Calculations on C on O's site with added H near the interface of amorphous SiO2 on amorphous InGaZnO4 (model 2) (1.7 Å into the amorphous SiO2 from interface 1) with HSE (remark: one site in one model; shallow levels aren't counted; the passivant doesn't stay bonded at the defect; a nearby site is lower; a lower state of another sort isn't counted; includes a wider rearrangement of the stack; a more oxidized form may be more stable) yield a stable charge state at the a-InGaZnO4 VBM of 5 e.